| Compound | Space group | System | Functional | Largest lasting magnetic moment of any d shell in the paramagnetic regime [μB] | Highest instantaneous on-site magnetic moment of the d electrons [μB] |
|---|---|---|---|---|---|
| Co7Ge3Si | P3m1 | Sb substituting for Ge (8-fold site), 16.7% Sb | PBEsol+DMFT | 0.511 | 1.497 |